r2SCAN+rVV10 run on Cd₄ZnTe₅(112̄0) surface (No. 160), terminated by Cd₄ZnTe₅ over Cd₄ZnTe₅ finished: mean tensile surface stress (τ_11 + τ_22)/2 = 0.4 N/m
r2SCAN+rVV10 run on GeS (P21/m), self-trapped hole (remark: The perfect crystal gains by a distortion that a defect or a carrier set off in another calculation, so it is probably unstable at 0 K, and these numbers are for the undistorted form; no self-trapped carrier was found) finished: E_ST = 0.00 eV